{"formula": "N in place of O with additional H near the interface of amorphous SiO2 atop amorphous InGaZnO4 in model 2", "case": "d_int = 1.5 Å (in a-InGaZnO4, from interface #1)", "xc": "r²SCAN", "remark": "one site in one model; includes a wider rearrangement of the stack; a lower state of another sort isn't counted; an unsure charge correction; the passivant doesn't stay bonded at the defect; a nearby site is lower; its depth differs with its charge; not checked against measurements", "binding energy (positive if bound) relative to a free H atom (Fermi level at the VBM of amorphous InGaZnO4) [eV]": 4.16}